{"compound": "Cs2HgZnF6", "space_group": "No. 225", "method": "r²SCAN", "closest Zn–F contact distance [Å]": 2.05, "closest Hg–F contact distance [Å]": 2.33, "closest Cs–F contact distance [Å]": 3.10}
{"compound": "CaAg2HgBr6", "space_group": "R3", "method": "r²SCAN+rVV10", "closest Ag–Br contact distance [Å]": 2.77, "closest Hg–Br contact distance [Å]": 2.77, "closest Ca–Br contact distance [Å]": 2.86}
{"compound": "SmCu2Sn2", "space_group": "P4/nmm", "method": "r²SCAN", "closest Cu–Sn contact distance [Å]": 2.50, "closest Sm–Sn contact distance [Å]": 3.33}
{"compound": "CsAg2GaF6", "space_group": "No. 148", "method": "r²SCAN", "closest Ga–F contact distance [Å]": 1.90, "closest Ag–F contact distance [Å]": 2.34, "closest Cs–F contact distance [Å]": 2.97}
{"compound": "C5H5CuN6O", "space_group": "P21/c", "method": "r²SCAN+rVV10", "closest N–H contact distance [Å]": 1.01, "closest C–H contact distance [Å]": 1.08, "minimum N–N interatomic distance [Å]": 1.17, "closest C–O contact distance [Å]": 1.24, "closest C–N contact distance [Å]": 1.33, "closest Cu–N contact distance [Å]": 1.93}
{"compound": "Ca3MnO4", "space_group": "No. 12", "method": "r²SCAN+U", "closest Mn–O contact distance [Å]": 2.30, "closest Ca–O contact distance [Å]": 2.33}
{"compound": "Ba2Fe11Ge2O22", "space_group": "No. 164", "method": "r²SCAN+U", "closest Ge–O contact distance [Å]": 1.76, "closest Fe–O contact distance [Å]": 1.89, "closest Ba–O contact distance [Å]": 2.94}
{"compound": "TlMnSnBr5", "space_group": "No. 15", "method": "r²SCAN+U+rVV10", "closest Mn–Br contact distance [Å]": 2.51, "closest Sn–Br contact distance [Å]": 2.86, "closest Tl–Br contact distance [Å]": 3.20}
{"compound": "YHf2Cu6", "space_group": "No. 191", "method": "r²SCAN", "minimum Cu–Cu interatomic distance [Å]": 2.38, "closest Hf–Cu contact distance [Å]": 2.86, "closest Y–Cu contact distance [Å]": 2.90}
{"compound": "Pu2MnH6", "space_group": "Fm-3m", "method": "r²SCAN", "closest Mn–H contact distance [Å]": 1.68, "closest Pu–H contact distance [Å]": 2.52}
{"compound": "TaW3Mo4", "space_group": "No. 47", "method": "r²SCAN", "closest W–Mo contact distance [Å]": 2.71, "closest Ta–Mo contact distance [Å]": 2.75}
{"compound": "La4Zn", "space_group": "No. 139", "method": "r²SCAN", "closest La–Zn contact distance [Å]": 3.23, "minimum La–La interatomic distance [Å]": 3.54}
{"compound": "La2Y6Mg", "space_group": "No. 58", "method": "r²SCAN", "closest Y–Mg contact distance [Å]": 3.33, "closest La–Y contact distance [Å]": 3.37}
{"compound": "OsC4O4Cl2", "space_group": "P42/mnm", "method": "r²SCAN+rVV10", "closest C–O contact distance [Å]": 1.13, "closest Os–C contact distance [Å]": 1.97, "closest Os–Cl contact distance [Å]": 2.42}
{"compound": "Ba3YTi2O8", "space_group": "No. 2", "method": "r²SCAN+U", "closest Ti–O contact distance [Å]": 1.82, "closest Y–O contact distance [Å]": 2.18, "closest Ba–O contact distance [Å]": 2.71}
{"compound": "CuCr2PuO8", "space_group": "No. 65", "method": "r²SCAN+U", "closest Cr–O contact distance [Å]": 1.87, "closest Cu–O contact distance [Å]": 1.97, "closest Pu–O contact distance [Å]": 2.05}
{"compound": "NiMnI6", "space_group": "No. 12", "method": "r²SCAN+U+rVV10", "closest Ni–I contact distance [Å]": 2.67, "closest Mn–I contact distance [Å]": 2.69}
{"compound": "Ga3V8Mo4S24", "space_group": "No. 1", "method": "r²SCAN", "closest V–S contact distance [Å]": 2.27, "closest Ga–S contact distance [Å]": 2.28, "closest Mo–S contact distance [Å]": 2.32}
{"compound": "ScRu6Ge6", "space_group": "No. 191", "method": "r²SCAN", "minimum Ge–Ge interatomic distance [Å]": 2.48, "closest Ru–Ge contact distance [Å]": 2.51, "closest Sc–Ge contact distance [Å]": 2.69}
{"compound": "ScFeGa", "space_group": "C2/m", "method": "r²SCAN", "minimum Fe–Fe interatomic distance [Å]": 2.33, "closest Fe–Ga contact distance [Å]": 2.46, "closest Sc–Ga contact distance [Å]": 2.82}
{"compound": "PbZrBr6", "space_group": "No. 12", "method": "r²SCAN+rVV10", "closest Zr–Br contact distance [Å]": 2.61, "closest Pb–Br contact distance [Å]": 3.00}
{"compound": "ScPdSn", "space_group": "No. 189", "method": "r²SCAN", "closest Pd–Sn contact distance [Å]": 2.69, "closest Sc–Sn contact distance [Å]": 2.96}
{"compound": "Sc5ZrPt4", "space_group": "No. 123", "method": "r²SCAN", "closest Sc–Pt contact distance [Å]": 2.83, "closest Sc–Zr contact distance [Å]": 3.21}
{"compound": "C12H14N4O8P2", "space_group": "P-1", "method": "r²SCAN+rVV10", "closest H–O contact distance [Å]": 1.01, "closest H–N contact distance [Å]": 1.04, "closest C–H contact distance [Å]": 1.08, "closest C–N contact distance [Å]": 1.15, "minimum C–C interatomic distance [Å]": 1.38, "closest P–O contact distance [Å]": 1.49}